P4 Rh7 Sc3 (space group #12) / r2SCAN+rVV10 / density: 8.00 g/cm³ / energy above competing phases: -31 meV/atom / cohesive energy: 5.98 eV/atom / states at Fermi level: 0.53 per eV per atom
Al5 Ga1 Ti4 (space group #83) / r²SCAN / density: 4.18 g/cm³ / energy above competing phases: 12 meV/atom / cohesive energy: 4.42 eV/atom / states at Fermi level: 0.57 per eV per atom
S1 Sc2 Si1 (space group #141) / r2SCAN+rVV10 / density: 3.28 g/cm³ / energy above competing phases: 68 meV/atom / cohesive energy: 5.54 eV/atom / states at Fermi level: 0.18 per eV per atom
Be2 Rh1 (space group #70) / r²SCAN / density: 6.73 g/cm³ / energy above competing phases: 84 meV/atom / cohesive energy: 4.84 eV/atom / states at Fermi level: 0.37 per eV per atom; vs experiment: Be2 Rh1 (phase not stated): density 6.775 g/cm³ (X-ray density)
Ag1 Sb1 Y1 (space group #216) / r2SCAN+rVV10 / density: 7.04 g/cm³ / energy above competing phases: 384 meV/atom / cohesive energy: 3.99 eV/atom / states at Fermi level: 0.55 per eV per atom
Si10 Ta1 V2 W2 (space group #139) / r²SCAN / density: 7.76 g/cm³ / energy above competing phases: 46 meV/atom / cohesive energy: 5.68 eV/atom / states at Fermi level: 0.25 per eV per atom
Rb2W2O7 (space group P21/c) / r2SCAN+U / density: 6.34 g/cm³ / energy above competing phases: -21 meV/atom
La2InBi4 (space group P-4m2) / r2SCAN+rVV10 / density: 8.91 g/cm³ / energy above competing phases: 14 meV/atom / cohesive energy: 3.79 eV/atom / states at Fermi level: 0.26 per eV per atom